First-principles data

the Mo3S4–4H-SiC(000-1) interface was studied in r2SCAN with HSE06 band edges (remark: this method failed its lab check), where its electron injection barrier equals 1.59 eV and its hole injection barrier equals 1.55 eV.